DFT results

| Formula | Symmetry | System | Functional | Remark | ΔHf (EF = E_VBM + Eg/2) [eV] |
|---|---|---|---|---|---|
| O3SrZn2 | Immm, orthorhombic | lithium-on-strontium substitution, under the most favorable growth conditions for the defect | r2SCAN with HSE06 band edges | further charges may be stable | 0.62 |
| rutile TiO2 | P42/mnm | Pt on Ti's site, in the growth that favours it most | r2SCAN with HSE06 band edges | - | 0.47 |
| AlNOZn | Pmc2_1, orthorhombic | antisite aluminum on the zinc sublattice, μi fixed by the host's decomposition phases | r2SCAN with HSE06 band edges | - | 0.14 |
| ordered BeTe0.5Se0.5 | I-42d, tetragonal | arsenic-on-selenium substitution, under the most favorable growth conditions for the defect | r2SCAN with HSE06 band edges | - | 0.10 |